Simulation summary

At the DFT (r2SCAN) level, CdZnO2 [Pna21] (remark: signs depend on the cell's orientation) shows a piezoelectric matrix element e15 (stress-charge form) of -0.54 C m⁻², a piezoelectric matrix element e24 (stress-charge form) of -0.52 C m⁻², a piezoelectric matrix element e31 (stress-charge form) of -0.64 C m⁻², a piezoelectric matrix element e32 (stress-charge form) of -0.70 C m⁻² and a piezoelectric matrix element e33 (stress-charge form) of 1.45 C m⁻². According to r2SCAN+rVV10 and r2SCAN, ZnIn2Te2Se2 [C2] (remark: signs depend on the cell's orientation) has a piezoelectric matrix element e34 (stress-charge form) of -0.09 C m⁻² and a piezoelectric matrix element e36 (stress-charge form) of 0.07 C m⁻².